When Ca3Ni7B2 (calcium nickel boride) (space group R-3m, no. 166) (r2SCAN-optimized geometry) is calculated with LAK + Boltzmann transport with a constant mean free path (remark: the same calculation in r2SCAN missed its lab check; so anisotropic that a polycrystal's value can lie far from the mean), the ordinary low-field Hall coefficient R_H for B ∥ a at 295 K (negative for electrons) is -13.3 ×10⁻¹⁰ m³/C, the ordinary weak-field Hall coefficient at 295 K with the field along the c axis (negative for electron-like carriers) is -2.48 ×10⁻¹⁰ m³/C and the ordinary Hall coefficient R_0 in the weak-field limit at 295 K, averaged over directions (negative for electron-like carriers) is -9.72 ×10⁻¹⁰ m³/C.